Calculated properties

With HSE, we obtain for Pm2ScRhO6 [P21/c, #14] (remark: 4f levels left out) a computed VBM–CBM gap of 3.62 eV.
With r²SCAN, we obtain for the 119Sn Mössbauer effect in Ca2Ag6Sn [C2/m, #12] a chemical isomer shift of tin relative to SnO2 or CaSnO3 of 1.71 mm/s, a Mössbauer quadrupole splitting of tin of -0.57 mm/s, an electric field gradient Vzz at Sn of 6.43 ×10²¹ V/m² and an EFG asymmetry parameter η at the Sn site of 0.67.